First-principles data

formula; space group; method; ΔE_f [eV/atom]
AgNa2P; P63/mmc, #194; r²SCAN; -0.36